{"compound": "amorphous Ga2O3", "system": "Ga atom (bonded to 4 O; 3.88 Å from the defect) at an O vacancy with one H 2.1 Å away (charge -1; as H on metal; the missing O was bonded to 3 Ga; the metals nearest to the vacant site are Ga at 1.4 Å, Ga at 1.6 Å, Ga at 2.2 Å, Ga at 3.2 Å and Ga at 3.6 Å)", "method": "HSE06 on r²SCAN geometries", "remark": "such values missed their lab check; a learned potential made the glass; metals trap two of the electrons; the sign means little, as η is near 1", "C_Q(⁷¹Ga) [MHz]": 25.7}
{"compound": "amorphous In-Ga oxide (In:Ga = 1:5)", "system": "Ga atom (bonded to 4 O; 4.00 Å from the defect) at an O vacancy (charge +2; the missing O was bonded to 3 Ga; nearest metals Ga at 1.4 Å, Ga at 2.2 Å, Ga at 2.4 Å, Ga at 3.4 Å and Ga at 3.5 Å)", "method": "LAK on r²SCAN geometries", "remark": "such values missed their lab check; a learned potential made the glass; the structure isn't a minimum in HSE06; includes a lasting rearrangement of the glass", "C_Q(⁷¹Ga) [MHz]": 28.7}
{"compound": "amorphous In-Ga mixed oxide with a molar In-to-Ga ratio of 1:2", "system": "Ga atom (bonded to 5 O at 1.87 to 2.14 Å), quenched sample no. 7, free of defects", "method": "HSE06 on r²SCAN geometries", "remark": "such values missed their lab check; a learned potential made the glass", "C_Q(⁷¹Ga) [MHz]": 17.5}
{"compound": "amorphous In-Ga-Zn oxide (In:Ga:Zn = 2:3:1)", "system": "Ga atom (bonded to 4 O; to 5 O without the defect; 3.00 Å from the defect) at interstitial H (charge -1; as H on metal; nearest metals In at 1.9 Å, In at 2.0 Å, Ga at 3.0 Å, Ga at 3.2 Å and In at 3.4 Å)", "method": "LAK on r²SCAN geometries", "remark": "such values missed their lab check; a learned potential made the glass; the structure isn't a minimum in HSE06; usually not the lowest form at this charge", "C_Q(⁷¹Ga) [MHz]": -13.5}
{"compound": "amorphous In-Ga mixed oxide with a molar In-to-Ga ratio of 2:1", "system": "Ga atom (bonded to 4 O; to 5 O without the defect; 3.64 Å from the defect) at an O vacancy (charge +2; the missing O was bonded to 4 In; nearest metals In at 2.1 Å, In at 2.2 Å, In at 2.4 Å, In at 2.7 Å and In at 3.2 Å)", "method": "r2SCAN meta-GGA", "remark": "such values missed their lab check; a learned potential made the glass", "C_Q(⁷¹Ga) [MHz]": 25.8, "EFG tensor asymmetry": 0.76}
{"compound": "amorphous Ga-Zn mixed oxide with a molar Ga-to-Zn ratio of 5:1", "system": "Ga atom (bonded to 4 O; 3.42 Å from the defect) at an O vacancy (charge 0; the missing O was bonded to 3 Ga; nearest metals Ga at 1.5 Å, Ga at 1.6 Å, Ga at 2.3 Å, Ga at 3.4 Å and Ga at 3.4 Å)", "method": "HSE06 on r²SCAN geometries", "remark": "such values missed their lab check; a learned potential made the glass", "C_Q(⁷¹Ga) [MHz]": 17.5}
{"compound": "amorphous Ga-Zn mixed oxide with a molar Ga-to-Zn ratio of 2:1", "system": "Ga atom (bonded to 5 O; 3.57 Å from the defect) at an O vacancy (charge +2; the missing O was bonded to 2 Ga and 1 Zn; nearest metals Zn at 1.9 Å, Ga at 1.9 Å, Ga at 3.0 Å, Zn at 3.3 Å and Ga at 3.5 Å)", "method": "HSE06 on r²SCAN geometries", "remark": "such values missed their lab check; a learned potential made the glass", "C_Q(⁷¹Ga) [MHz]": 16.5}
{"compound": "amorphous oxide with a metal composition of In:Ga:Zn = 1:4:1", "system": "Ga atom (bonded to 5 O; 3.49 Å from the defect) at interstitial H (charge -1; as a hydroxyl; nearest metals Zn at 2.4 Å, Ga at 2.4 Å, Ga at 2.4 Å, Ga at 2.5 Å and Ga at 2.7 Å)", "method": "LAK on r²SCAN geometries", "remark": "such values missed their lab check; a learned potential made the glass; metals trap two of the electrons, and in HSE06 such forms are almost never as stable as charge +1; includes a lasting rearrangement of the glass", "C_Q(⁷¹Ga) [MHz]": -10.7}